First-principles data

hybrid DFT (HSE06) predicts that MnAlSn intermetallic in Pnma, no. 62 (-1.6% equibiaxial strain in (001)) has a d_max from Mn to its first coordination shell of 3.273 Å and a strain component in the direction normal to (001) of 1.805 %.
DFT (PBEsol) predicts that W₄CuAl₅ intermetallic in P4/mmm, no. 123 has a lowest zone-center optical phonon frequency (negative if imaginary) of 54.25 cm-1.